Calculated properties

optB88-vdW//r²SCAN+rVV10 predicts that the reaction Ru(C6H6)(chd) → C12H13Ru* + H* (by C-H scission; Ru(C6H6)(chd) = (benzene)(1,3-cyclohexadiene)ruthenium) on bare W(110) (1.13 nm² cell) (remark: r2SCAN+rVV10 missed its lab check on barriers; crowded by its periodic images; the adsorbed molecule has a nearly broken bond) has an Ea from the adsorbed state of 1.24 eV.

r2SCAN predicts that lithium niobate (space group R3c, rhombohedral) (LiNbO3 structure, (10-10) biaxial tension, equal in-plane strains, zero out-of-plane normal stress) has a relative volume change at 0.8% biaxial strain of 1.1 %, a relative volume change at 2% biaxial strain of 2.8 %, a relative volume change at 4% biaxial strain of 5.9 %, a relative volume change at 5% biaxial strain of 7.6 %, a relative volume change at 6% biaxial strain of 9.3 % and a relative volume change at 6.4% biaxial strain of 10.1 %.

HSE06 gives Si_i in ordered In0.125Al0.875N (space group Cm, monoclinic) (ordered alloy) a shortest Si–N separation, defect charge +2 of 1.71 angstrom, a shortest Si–N separation, defect charge 0 of 1.66 angstrom, a shortest Si–N separation, defect charge -1 of 1.72 angstrom and a shortest Si–N separation, defect charge -2 of 1.81 angstrom.

LAK on r²SCAN geometries predicts that an O atom (bonded to 1 Ga and 2 Zn at 1.80 to 1.95 Å) in InGaZnO4 (amorphous, quench rate = 3 K/ps) (no defects, quench #1) (remark: such values missed their lab check; a learned potential made the glass) has a ¹⁷O QCC (C_Q) of 2.65 MHz.